DFT-r2SCAN gives cubic Ga7Pt4 (space group Fd-3m) a calculated band gap of 0.00 eV.